With HSE06, we obtain for Sn2AuLi2 (I41/amd, no. 141) a calculated band gap of 0.00 eV.
Calculations on a (110)-oriented surface of Ag3Au2Pd2 (C2/m, no. 12) (11.0 Å slab) with LDA yield a workfunction of 5.18 eV.
With vdW-DF-C09, we obtain for chlorine substituting for oxygen (next to 4 La) in Ir2La2O7 (Fd-3m, no. 227) (1-in-28 replacement) an electronic DOS in a window of about ±0.4 eV centered on the Fermi energy of 0.413 states/eV per atom.
With r2SCAN, we obtain for a neutral Mo-on-Cu antisite in MoNiCu (P-6m2) (36-atom cell, from the pure elements) (remark: doubtful) an E_form of 1.46 eV.
With r2SCAN, we obtain for scheelite-type CrSrO4 a hole effective mass mh* harmonically averaged over directions of 2.983 m_0.
With r2SCAN+D3(BJ), we obtain for the (100) surface of BaCu2P2 (P4/nmm) (8.5 Å film) a workfunction of 3.88 eV.
Calculations on a neutral vacancy on the silicon sublattice (site 2 of 2) in MoTa2Si2C5 (P3m1, no. 156) (40-site supercell, all Δμ = 0 relative to the elemental phases) with MACE-MPA-0 (machine-learned potential) yield an E_form of 3.79 eV.
With r2SCAN, we obtain for cadmium substituting for indium in In3Rh2La3 (P31m, no. 157) (1-in-9 replacement) an electronic DOS in a window of about ±0.4 eV centered on the Fermi energy of 0.695 states/eV per atom.